We ran r2SCAN on Ca2MgBiN (P4/mmm) and found that its rms displacement at 298 K (N, c) is 0.081 Å and its rms displacement at 298 K (N, perpendicular to c) is 0.081 Å. We ran r2SCAN+rVV10 on CaYAgTe₂Se (#63) and found that its rms displacement at 298 K (Se, a) is 0.099 Å, its rms displacement at 298 K (Se, b) is 0.104 Å and its rms displacement at 298 K (Se, c) is 0.100 Å.